DFT results

We ran MN15-L on chalcopyrite copper gallium diselenide in I-42d (biaxial ε∥ = +1%, (100) plane) and found that its computed smallest direct gap is 0.910 eV. As measured, unstrained CuGaSe2 (chalcopyrite, I-42d) has a band gap of 1.7 eV (direct).